Calculated properties

bare (101)-oriented anatase TiO₂ substrate, ordered monolayer of the alcohol C4H10O (R-OH → RO* + H*, R = butyl, H* on a surface anion), grafting density 5.17 molecules/nm², 2 per simulation cell / rev-vdW-DF2 (remark: this kind of calculation missed its lab check; protons moved, so the layer isn't quite the equation's product) / SAM thickness (uncoated surface's top atom to molecules' top atom, H atoms excluded): 5.7 Å
InGaZnO₄ in the amorphous phase, Zn atom (bonded to 4 O; to 3 O without the defect; 3.47 Å from the defect) at an O vacancy holding one H (charge -1; as H on metal; the missing O was bonded to 1 In, 1 Ga and 2 Zn; nearest metals Zn at 1.9 Å, Zn at 2.1 Å, In at 2.7 Å, Ga at 2.7 Å and Zn at 3.1 Å) / r2SCAN meta-GGA (remark: not checked against measurements; a learned potential made the glass; metals trap two of the electrons, and in HSE06 such forms are almost never as stable as charge +1; without the cell's charged background, about 0.2 eV higher per unit of positive charge; with the core hole its sign may differ) / Zn 1s XPS binding energy shift (initial-state approximation) referenced to the mean of all Zn sites in the defect-free film: -0.59 eV / change in the atom's initial-state Zn 1s binding energy on introducing the defect: -0.79 eV
β-N₄Si₃, carbon-for-silicon substitution adjacent to a carbon-for-silicon substitution, charge +1, spin 1/2, about Cs symmetry, nucleus: Si with 4 N at 1.73 to 1.79 Å, 1.79 Å from the atom with the most spin / r²SCAN on HSE06 geometries / Voronoi atomic spin population ρ: 0.002 electrons
t-HfO₂ (001) slab in vacuum (P42/nmc, 6 cation layers), indices based on a 3.6 × 3.6 × 5.2 Å unit cell, +1.5% in-plane biaxial strain, no adsorbates / r²SCAN on r²SCAN+rVV10 geometries (remark: not checked against measurements; it may have no barrier to the lower form; only metastable) / surface energy (mean of both faces, relative to the equally strained crystal): 1.4 J m-2 / ΔE vs. unstrained bulk m-phase (P21/c): 549.0 meV per cation / absolute difference in E_vac between the top and bottom surfaces: 0.00 eV
first transition state in the aqueous cleavage of the B-O bond of B(OH)F-OSi(OH)3 (a cluster model of borosilicate glass) by water (helped by H3PO4), 3 further explicit waters, etchant at 1 mol/L, associative path; at this point: B-O forms / B3LYP-D4/C-PCM / B–O distance to the leaving group: 1.384 Å / unsigned wavenumber of the imaginary mode: 240 cm^-1 / d(B–O) of the forming bond: 1.980 Å / ∠(forming bond, bond to LG): 99 °
isolated neutral Tl–Tl atom pair, lowest electronic state found, head-on collision, vs. center-of-mass energy / scalar-relativistic r²SCAN (remark: not checked against measurements) / distance of closest approach at 300 eV: 1.075 Å / distance of closest approach at 1000 eV: 0.814 Å / distance of closest approach at 3000 eV: 0.608 Å
gas-phase reaction Ni(Me-amd)2 → Ni(Me-amd)(CH3) + CH3NCNCH3, Me-amd: N,N'-dimethylacetamidinate / PBE0-D3(BJ) (remark: the same calculation in ωB97M-V missed its lab check on main-group barriers; the saddle lies below the separated products; a bond opens before this saddle, over an unknown barrier; the products need a change of spin) / ΔH‡(298 K), single step: 222.9 kJ/mol / activation entropy ΔS‡ at 298 K, 1 bar, one step: 6 J/(mol K)
reaction (Cp)* → cyclo[CCHCHCHCH]* + H* on Si-terminated CoSi2(111) precovered with 2.0 Co(Cp) per nm², cell cross-section 1.49 nm^2 / RPBE//rev-vdW-DF2 (remark: the clean surface's cell may differ in width) / ΔE_a,app (covered − clean), with gas-phase reference states: 0.35 eV
the reaction CH2NH2* → CH2* + NH2* on Al/Ni-terminated NiAl(110) / RPBE//rev-vdW-DF2 (remark: not checked against measurements) / reaction energy for separately adsorbed reactants and products: 0.28 eV
Ge(100)-(2×1):H with H–Ge–Ge–H dimers, Mo atom (in ClMoO2; bonded to 2 O and Cl, and to Ge of the surface) of the adsorbed product of the step Ge-H* + MoO2Cl2 → Ge-MoO2Cl* + HCl, adsorbed at a surface density of 0.78 × 10¹⁴ per cm² / r²SCAN on r²SCAN+rVV10 geometries (remark: the product may have lower forms; less sure, as electrons probably drifted into a level that the hole pulls down) / Bader atomic charge q(Mo) in the core-hole final state, hole charge counted: 1.68 e / ΔN_Bader of the adsorbate (core-hole state minus ground state, overestimates charge transfer): 0.87
aqueous conversion of [Cu(H3SiO4)(OH)(H2O)3] (square pyramidal, doublet, ligand bound by 1 O, protonated at O ×3) to [Cu(H2SiO4)(H2O)2] (square planar, doublet, ligand bound by 2 O, protonated at O ×2), balanced by liquid water; ligand, in any protonation state: silicate / PBE0-D3(BJ)/SMD//B3LYP-D4 with no outer waters (remark: not checked against measurements) / ΔG° at 25 °C: 7.8 kJ/mol
a 2-atom Mo cluster on α-cristobalite SiO2(101) with 4.9 single silanols per nm², unreacted with the surface / rev-vdW-DF2 (remark: the same calculation in r2SCAN+rVV10 missed its lab check; may include a change of the surface itself; rests on an intact structure that is metastable against reacting with the surface) / energy of the heaped or upright form less the flat-lying form: -0.17 eV
an isolated pair of neutral V and Rh atoms, lowest electronic state found, relative to the separate atoms / scalar-relativistic MP2 (remark: not checked against measurements; less sure, as one determinant describes the pair poorly) / potential energy of interaction with the atoms 0.6 Å apart: 970.6 eV
Sc(CH₃CH(CH₂)CH₃)Cl₂ adsorbate on the (Al,Sc)-terminated Al₃Sc(111) slab / r²SCAN+rVV10//rev-vdW-DF2 (remark: the same calculation in rev-vdW-DF2 missed its lab check) / energy of formation from Sc(s), CH₄(g), HCl(g) and H₂(g): -3.00 eV
fourth transition state in the aqueous cleavage of the Si-O bond of SiF3-OSiH3 (a cluster model of SiO2) by water (helped by HF), 3 further explicit waters, etchant at 1 mol/L, associative path; at this point: Si-O breaks / ωB97M-V/SMD//B3LYP-D4 / WBI of the Si–O bond to the leaving group: 0.13 / net atomic charge of the silicon centre from intrinsic atomic orbitals: 2.08 e / charge of the departing O atom in the intrinsic atomic orbital basis: -0.89 e
gaseous NiCp(OH), name: (cyclopentadienyl)(hydroxo)nickel / ωB97M-V//ωB97X-D3(BJ) (remark: not checked against measurements; spin-contaminated) / first vertical ionization energy: 8.45 eV / adiabatic ionization potential: 8.20 eV
the reaction cyclo[CH2CH2CH2CH2CH2]* → cyclo[CH2CH2CH2CH2CH]* + H* on Si-terminated MnP-type RhSi(011) (axes b < a < c) / optB88-vdW//rev-vdW-DF2 (remark: not checked against measurements) / reaction energy for separately adsorbed reactants and products: -0.33 eV
aqueous cleavage of the Ge-Ge bond of GeH3-GeH3 (a cluster model of germanium) by HF, direct reaction in 1 M etchant without forming an adduct, 3 extra explicit solvent waters / ωB97M-V/SMD//B3LYP-D4 (remark: this method missed its lab check) / electronic energy of the reactant complex relative to the isolated reactants: -18.6 kJ/mol / electronic energy of the transition state relative to the separated reactants (Ge-F forms, Ge-Ge breaks and 4 H transfers): 123.8 kJ/mol
neutral Cl atom interacting with a neutral Y atom in vacuum, most stable electronic state found within the spin-unrestricted approach / scalar-relativistic r²SCAN / 2M_S at R = 0.2 Å: 0.00 / 2M_S at R = 0.25 Å: 0.00 / 2M_S at R = 0.3 Å: 0.00 / 2M_S at R = 0.35 Å: 0.00 / 2M_S at R = 0.4 Å: 2 / 2M_S at R = 0.45 Å: 0.00
p(2×1)-O/Mo(110) (0.5 ML, threefold hollow), C atom (in C2H8NSi; bonded to 3 H and N; one of 2 alike) of reacted SiH3(NMe2) (split into C2H8NSi (on Mo and O) and H (on Mo)), adsorbed at a surface density of 0.89 × 10¹⁴ per cm² / r²SCAN+rVV10 (remark: other products may be lower) / shortest C-H bond distance: 1.09 Å / largest bond length d(C–H): 1.10 Å / bond length d(C-N): 1.48 Å / z − z(top heavy atom of the adsorbate-free surface): 2.1 Å
protonolysis reaction Al(CH₃)₃ + CH₃CH(CH₃)OH → Al(CH₃CH(CH₃)O)(CH₃)₂ + CH₄ in the gas phase / ωB97X-D3(BJ) / internuclear separation of the reacting Al–C bond in the first reactant: 1.96 Å / Mayer bond order of the reacting Al-C bond in the first reactant: 1.05 / Hirshfeld atomic charge on aluminum in reactant 1: 0.59 e / length of the reacting H–O bond in the second reactant: 0.96 Å / MBO(H–O) for the reacting bond in the second reactant: 0.98
amorphous In-Ga-Zn oxide (In:Ga:Zn = 1:1:2), Zn atom (bonded to 4 O; 3.72 Å from the defect) at interstitial H (charge -1; as a hydroxyl; nearest metals Zn at 2.4 Å, Zn at 2.5 Å, Zn at 2.6 Å, In at 2.8 Å and Zn at 3.1 Å) / HSE06 on r²SCAN geometries (remark: such values missed their lab check; a learned potential made the glass; it may ionize in a larger cell; metals trap two of the electrons, and in HSE06 such forms are almost never as stable as charge +1) / ⁶⁷Zn quadrupolar coupling constant C_Q: -14.1 MHz
the reaction OSiO* → SiO* + O* on Al/Rh-terminated RhAl(110) / rev-vdW-DF2 (remark: this method missed its lab check) / intrinsic activation energy of the surface step, from the adsorbed reactant: 0.91 eV
the reaction C2H2* → 2 CH* on Rh(111) precovered with 4.0 C per nm², 1.01 nm² cell / rev-vdW-DF2 (remark: this method missed its lab check on clean surfaces' barriers; the barrier may be far too high, as the top wasn't joined to the reactant; any barrier to entering the layer is left out; no saddle, as the path falls straight to the products) / E_max of the proposed path vs. gas-phase reactant: -1.80 eV
cubic diamond (C), mercury at a substitutional site, ground-state structure at each charge state q / r2SCAN meta-GGA / lowest eigenvalue of the elastic dipole tensor in charge state -1, with the Fermi level at the VBM (positive for lattice expansion): 40.3 eV / P_2 (principal elastic dipole components ordered P_1 ≤ P_2 ≤ P_3, positive = expansive), q = -1, E_F = E_VBM: 54.1 eV / maximum eigenvalue of the elastic dipole tensor P_ij for q = -1 and E_F = E_VBM (positive = expansive): 54.1 eV
the gas-phase dissociative ionization e⁻ + GaCl2(NC4H8) → GaCl2⁺ + NC4H8 + 2 e⁻, ligand: pyrrolidino / ωB97M-V//ωB97X-D3(BJ) (remark: not checked against measurements) / 0 K thermochemical threshold energy: 11.20 eV
aqueous [TaOF3(OH)2]²⁻, octahedral, singlet / B3LYP-D4/C-PCM with no outer waters / minimum tantalum-to-fluorine bond distance: 2.008 Å / longest Ta–F bond length: 2.099 Å / Ta–O(oxo) bond distance: 1.800 Å / length of the Ta–O(H) bond: 2.010 Å
clean MgO(100) surface, Si atom (in H9NSi3; bonded to 3 H and N) of reacted trisilylamine (rearranged), adsorbed at a surface density of 0.71 × 10¹⁴ per cm² / r²SCAN on r²SCAN+rVV10 geometries (remark: other products may be lower) / ground-state Bader charge of Si: 2.74 e / Bader atomic charge q(Si) in the core-hole final state, hole charge counted: 2.10 e / ΔN_Bader of the adsorbate (core-hole state minus ground state, overestimates charge transfer): 0.15
amorphous Ga₂O₃ with one O atom replaced by N, for E_F at the conduction band minimum and ½N₂ and ½O₂ reservoirs, at the oxygen site formerly bound to gallium at 1.83, 1.91 and 1.92 Å / HSE06 (relaxed in HSE06) (remark: a learned potential made the glass; not checked against measurements, and a related check on crystals missed; one site in one model) / E^f (q = +1): 6.57 eV / E^f (q = 0): 4.46 eV / E^f (q = -1): 3.02 eV
ferroelectric LiNbO₃ (R3c), hafnium-for-niobium substitution / DD-RSH-CAM / d_NN(Hf–O) at q = +3: 1.92 Å / Hf displacement from the ideal lattice site, charge state +3: 0.36 Å / d_NN(Hf–O) at q = -1: 2.00 Å / Hf displacement from the ideal lattice site, charge state -1: 0.05 Å
rhombohedral MoS₂, nickel-for-molybdenum substitution / r²SCAN+rVV10 with HSE06 band edges (remark: less sure for a partly filled d or f shell; this method missed its lab check) / trap level E_t − E_v (0/-): 0.58 eV / trap depth E_c − E_t (0/-): 0.85 eV
hydrogenated amorphous silicon carbide (SiC:H) with 42% H (modelled as Si40C44H60), reaction Si-H + H2O → Si-OH + H2 of one molecule with one Si-H bond, at one 1.49 Å bond picked for a low product, with the attacked Si bonded to 1 H and 3 C, and the leaving H to 1 Si / r²SCAN on r²SCAN+rVV10 geometries (remark: the same calculation in r2SCAN+rVV10 missed its lab check on reaction energies; the glass is a bond-switching model) / ΔE_rxn (vs. free molecule + empty glass, by-product removed to the gas phase, negative = favourable): -0.97 eV